Computed values

When V$_2$Al$_3$ (#12) (-2% uniaxial strain parallel to [001]) is calculated with hybrid DFT (HSE06), the density of states within about 0.2 eV of the Fermi level is 0.233 states/eV per atom, the energy relative to the unstrained cell is 3.897 meV/atom and the uniaxial stress, positive in tension is -4.244 GPa. When La2S2Te (Immm) is calculated with hybrid DFT (HSE06), the formation energy is -2.22 eV/atom. When ordered Ba$_{0.5}$Sr$_{0.25}$Ca$_{0.25}$ (#99) is calculated with DFT (r2SCAN) (remark: doubtful), the Drude plasma energy (along c) is 1.529 eV. When MoSSe (#62) is calculated with DFT (PBEsol), the density of states within about 0.4 eV of the Fermi level is 0.421 states/eV per atom. When KAgC$_2$ (#123) (-0.75% biaxial strain parallel to (110)) is calculated with DFT (r2SCAN), the energy relative to the unstrained cell is 1.454 meV/atom and the mean in-plane stress, positive in tension is -1.326 GPa. When MnAl$_2$ (#191) is calculated with TM (remark: not the ground state), the density of states within about 0.2 eV of the Fermi level is 0.682 states/eV per atom, the mean Fermi velocity is 3.174 10⁵ m/s, the spin polarisation near the Fermi level is -39.15 % and the largest spin moment on one atom is 2.004 μB. We ran TASK on YAl$_3$C$_3$ (#194) and found that its computed smallest direct gap is 1.563 eV. We ran DFT (LDA) on Ca$_3$Ta$_2$O$_8$ (#166) (remark: doubtful: it includes the strain energy of another functional's geometry) and found that its formation energy is -3.23 eV/atom.